DFT results

Ir in Fm-3m, free-standing 0.81 nm diameter [111] nanowire, 24 atoms per repeat, 300 K, current along the wire by r2SCAN meta-GGA (remark: not checked against measurements; magnetic here, unlike the bulk, perhaps spuriously; functionals differ widely on its moments; another spin state competes; the k-mesh may miscount a channel) => ballistic conductance 1.83 G₀, Sharvin conductance per unit cross section GSh/A 0.275 ×10¹⁵ S/m², per-area ballistic conductance ratio (G/A)/(G/A)_bulk 0.146, σ/σ_bulk in the constant relaxation time approximation with τ = τ_bulk 0.0224, max(Gup, G_down)/G_total in the ballistic limit 50 %
OH-terminated amorphous InGaZnO4 (6.9 OH nm⁻²), reaction OH* + BuSH → SBu* + H2O (BuSH = butanethiol), 1.16 nm² periodic slab model by HSE06-D3(BJ)//r2SCAN+rVV10 (remark: not checked against measurements; one patch of a glass that a learned potential made; the slab has a lower form) => adsorbed-product state energy with respect to the isolated reactants -0.75 eV, overall reaction energy, separated reactants to separated products -0.53 eV, reaction energy for desorption of the gaseous product 0.22 eV
diamond cubic silicon in Fd-3m, #227, Ru interstitial, charge 0, spin 1, about Td symmetry, nucleus: Si with 4 Si at 2.35 to 2.36 Å, 4.73 Å from the atom with the most spin, mean of 4 alike by HSE06 hybrid DFT (remark: the isotropic part lacks core polarization) => A_iso(²⁹Si) 1.10 MHz, ²⁹Si dipolar hyperfine coupling T (A∥ = a_iso + 2T) -0.14 MHz
gaseous CoO2⁺, triplet, rearranged, cation of: cobalt dioxide by ωB97X-D3(BJ) (remark: lacks the spin-orbit correction) => zero point energy (ZPE) 0.131 eV
gas-phase reaction MoCl5 + Si(OH)2(OSiH3)2 → Mo(OSi(OH)(OSiH3)2)Cl4 + HCl, second reactant: a molecular model of a geminal silanol; surface modeled: silica by transition-state theory with Eckart tunneling on PW6B95-D3(BJ)//ωB97X-D3(BJ) (remark: not checked against measurements) => decadic logarithm of the reaction rate constant in cm³ per molecule per second at 100 °C in the high-pressure limit -16.6, decadic logarithm of the reaction rate constant in cm³ per molecule per second at 200 °C in the high-pressure limit -16.7, decadic logarithm of the reaction rate constant in cm³ per molecule per second at 300 °C in the high-pressure limit -16.7, decadic logarithm of the reaction rate constant in cm³ per molecule per second at 400 °C in the high-pressure limit -16.7
Pt in Fm-3m, in shear on (001) along [110], other stresses relaxed by r2SCAN meta-GGA (remark: a lower, probably false magnetic state was set aside; sensitive to the electronic smearing) => true (Cauchy) shear stress when sheared by 1.4% 0.70 GPa, true (Cauchy) shear stress when sheared by 3.5% 1.71 GPa
non-crystalline In–Ga–Zn oxide with [In]:[Ga]:[Zn] = 3:1:1, O atom (neighbours Ga at 1.87 Å (which has 4 O), Zn at 1.92 Å (4 O), In at 2.10 Å (5 O), Zn at 2.31 Å (4 O)), sample 3, generated by quenching, no defect introduced, smeared by 1 eV, energy axis anchored to the peak position measured for ZnO by r2SCAN with a full core hole (remark: such values missed their lab check; a learned potential made the glass) => O K-edge XANES onset energy at σ = 0.25 Mb 532.32 eV, center of gravity of the O K-edge absorption from 528 to 548 eV 538.74 eV, photon energy of the 1st of 3 absorption maxima at the oxygen K edge 534.9 eV, O K-edge photoabsorption peak location (no. 2 of 3) 537.4 eV, O K-edge XAS peak energy E_peak (3rd of 3) 547.1 eV
copper (Cu) in Fm-3m, #225, step edge parallel to [011] between (100) terraces, unreconstructed, monatomic step, from vicinal (3 -1 1), terrace width 3.8 Å by LDA on rescaled PBEsol geometries (remark: the same calculation in r2SCAN+rVV10 missed its lab check) => step energy per repeat unit along the edge 198 meV, step formation energy β per unit length 79.3 meV/Å
Σ3 (110) twist grain boundary in diamond-cubic C by HSE06 hybrid DFT (remark: from thin grains and few k-points, so it can be tenths of an eV off) => computed bandgap 5.56 eV, energy of the highest occupied state relative to the bulk valence-band top -0.12 eV, lowest unoccupied level measured from the bulk CBM 0.07 eV
wurtzite GaN in P63mc, Pb on Ga's site, net spin 1 μB at charge 0 and 0 μB at charge -1 by HSE06 hybrid DFT (remark: such values missed their lab check) => 0 K emission peak width (FWHM) for capture of a VBM hole by the -1 charge state 0.44 eV
lone niobium atom on a free-standing one-layer 1H-MoS2 membrane with a small pore of two neighbouring missing S columns by RPBE on r2SCAN+rVV10 geometries (remark: the same calculation in r2SCAN+rVV10 missed its lab check; a lower state that displaces an atom of the sheet isn't counted) => −ΔE_ads at the most stable site, relative to the free atom 5.71 eV, most favorable site energy, adatom on the perfect sheet as reference -3.55 eV
θ-tantalum nitride, r²SCAN geometry by PBEsol + Boltzmann transport with a constant relaxation time (remark: the same calculation in r2SCAN missed its lab check on Hall coefficients for a constant mean free path; its Fermi surface is small, so slight doping could change this greatly) => ordinary RH at 295 K (H ∥ a, low-field limit, negative if electron-like) 328 ×10⁻¹⁰ m³/C, ordinary part of the weak-field Hall coefficient at 295 K for H//c (RH < 0 if electron-like) 248 ×10⁻¹⁰ m³/C, ordinary RH at 295 K (low-field limit, directional average, negative if electron-like) 302 ×10⁻¹⁰ m³/C
Mo(CH2CHCHCH2)2* dissociation to Mo(CH2CHCHCH2)(CH2CHCHCH)* + H* at the (110) surface of molybdenum by r2SCAN+rVV10//rev-vdW-DF2 (remark: the same calculation in rev-vdW-DF2 missed its lab check; the barrier may be far too high, as the path may not begin at the reactant's lowest pose) => activation energy (Ea) relative to the adsorbed reactant state 1.01 eV
gas-phase dissociative ionization e⁻ + n-Si4H10 → SiH3SiHSiH2SiH3 + H⁺ + 2 e⁻, parent molecule: tetrasilane by r2SCAN-D4//ωB97X-D3(BJ) (remark: not checked against measurements) => 0 K thermochemical limit for the reaction 17.06 eV
non-crystalline In–Ga–Zn oxide with [In]:[Ga]:[Zn] = 1:1:2, O atom (bonded to 1 In and 2 Ga; 2.67 Å from the defect) at an O vacancy holding one H (charge -1; as H on metal; the missing O was bonded to 2 Ga and 1 Zn; nearest metals In at 1.8 Å, Zn at 2.1 Å, Ga at 2.7 Å, In at 3.0 Å and Ga at 3.1 Å) by LAK on r2SCAN geometries (remark: such values missed their lab check; a learned potential made the glass; it may ionize in a larger cell; metals trap two of the electrons, and in HSE06 such forms are almost never as stable as charge +1) => ¹⁷O quadrupole coupling constant (C_Q) 5.48 MHz
YIr2Si2 in I4/mmm, #139, r²SCAN geometry by PBEsol + Boltzmann transport with a constant mean free path (remark: the same calculation in r2SCAN missed its lab check) => Hall carrier density at 295 K from the absolute value of the average Hall coefficient 1.63 ×10²² cm⁻³, Hall mobility μH at 295 K per nanometer of mean free path 2.33 cm² V⁻¹ s⁻¹